Simulation summary

Compound; Space group; Theory; Remark; Excess enthalpy over a mechanical mixture of P42/mnm SnO2 and P42/mnm TiO2 [meV atom⁻¹]
Ti3SnO8; Immm, #71; rigid-ion Morse (force field); doubtful: the cell and its end members may not have kept one structure; 6.838
TiSnO4; I41md, #109; RPA@r²SCAN; -; 38.72